Calculated properties

Crystal; Symmetry; Theory; Mixing enthalpy with respect to Cmc21 Ba2HgAs2 and Cmc21 Ba2HgP2 [meV per atom]
ordered Ba2HgAs1.5P0.5; Cm, monoclinic; hybrid DFT (HSE06); -2.345
Ba2HgAsP; Cmc21, orthorhombic; DFT (PBEsol); -6.131